Simulation summary

Calculations on Pb5S2Se2Te in R3m with DFT-HSE06 yield a heat of formation of -0.55 eV per atom. With MACE-MPA-0 (machine-learned potential), we obtain for HfGeN₂O in I4mm a heat of formation of -1.24 eV per atom. Calculations on Be₂Mg₂Se₃S in Cm with DFT-r2SCAN yield a heat of formation of -1.19 eV per atom. With DFT-r2SCAN, we obtain for La₂Al₃Ga in Pmm2 a heat of formation of -0.61 eV per atom. With DFT-PBEsol, we obtain for Cu₂GaAl in C2/m a heat of formation of -0.08 eV per atom. With PET-OMat-S (machine-learned potential), we obtain for Ni₅Au in P4/mmm a heat of formation of 0.08 eV per atom. Calculations on ZrPt2S5Se in P3m1 with DFT (LDA) yield a heat of formation of -0.90 eV per atom. With MACE-MPA-0 (machine-learned potential), we obtain for Ru₆Zn₂SiGe₃ in I4mm a heat of formation of -0.24 eV per atom. Calculations on RbIF in I4/mmm with AM05 yield a heat of formation of -1.96 eV per atom. With optPBE-vdW, we obtain for Ta₂WV₂C₅ in P3m1 a heat of formation of -0.19 eV per atom. With rVV10, we obtain for HfZrTiSe₆ in P3m1 a heat of formation of -1.21 eV per atom. With MS2, we obtain for GaAuO₃ in Cmmm (remark: doubtful: it includes the strain energy of another functional's geometry) a heat of formation of -0.87 eV per atom.